First-principles data

Formula & System & Method & Remark & Result \\
\hline
Mo(NMe2)4 adsorbed on amorphous HfO2 with 6.7 OH per nm² & undissociated, 0.84 molecules/nm² & r2SCAN+rVV10 & not checked against measurements; a lower magnetic state wasn't used; one small patch, and a learned potential made the glass; at best metastable, as a reacted form is lower in r2SCAN+rVV10 & adsorption energy (negative if bound) -1.48 eV \\
a-InZnO (In:Zn = 5:1) & O atom (bonded to 3 In at 2.10 to 2.17 Å), pristine structure from quench run 2 & LAK on r2SCAN geometries & such values missed their lab check; a learned potential made the glass & C_Q(¹⁷O) 5.58 MHz \\